| crystal | space group | theory | remark | energy of mixing from InGaAl2N4 and InGaB2N4 in the Pm structure [meV/atom] |
|---|---|---|---|---|
| InGaAlBN4 | Pm | SevenNet-l3i5 (machine-learned potential) | doubtful: the cell and its end members may not have kept one structure | 10.64 |